* primitive tetragonal Rh4YB4: r²SCAN ρ(300 K) 74.0 micro-ohm cm
* SrPtAs [P63/mmc]: r²SCAN ρ(300 K) 48.0 micro-ohm cm
* Al3Y2Si2 [No. 12]: r²SCAN ρ(300 K) 15.0 micro-ohm cm
* Heusler InMnCu2: PBEsol ρ(300 K) 9.0 micro-ohm cm
* NiAs-type CuSn [P63/mmc]: r²SCAN ρ(300 K) 5.9 micro-ohm cm
* Mg12Nd [No. 139]: r²SCAN ρ(300 K) 13.0 micro-ohm cm
* ordered Hf0.25Ti0.75N [No. 221]: r²SCAN ρ(300 K) 21.0 micro-ohm cm
* AgCa2Si3 [No. 69]: r²SCAN ρ(300 K) 46.0 micro-ohm cm
* LaRuGe [P4/nmm]: r²SCAN ρ(300 K) 68.0 micro-ohm cm
* MoSi2-type PdZr2 [No. 139]: r²SCAN ρ(300 K) 21.0 micro-ohm cm
* Ta2N [No. 162]: r²SCAN ρ(300 K) 30.0 micro-ohm cm [experimental value: Ta2N (hexagonal): resistivity = 263 μΩ cm]
* Sn2AgZr [No. 129]: r²SCAN ρ(300 K) 30.0 micro-ohm cm
* antiperovskite PbLa3C: PBEsol + spin-orbit coupling ρ(300 K) 120.0 micro-ohm cm
* Ir3MoTi4 [No. 139]: PBEsol + spin-orbit coupling ρ(300 K) 39.0 micro-ohm cm
* Sn2Pd4YLa [No. 187]: PBEsol + spin-orbit coupling ρ(300 K) 23.0 micro-ohm cm
* Pt2Fe3 [No. 123]: PBEsol ρ(300 K) 5.2 micro-ohm cm